Simulation summary

Compound & Symmetry & Case & Method & Result \\
\hline
K$_{2}$UO$_{4}$ & I4/mmm, No. 139 & - & r²SCAN+rVV10 & volumetric mass density 5.15 g/cm3; ΔE vs. competing phases -62 meV/atom; E$_{coh}$ 5.62 eV/atom \\
Pt$_{2}$H & Cm, No. 8 & nonmagnetic calculation & r²SCAN+rVV10 & enthalpy of formation 0.06 eV/atom \\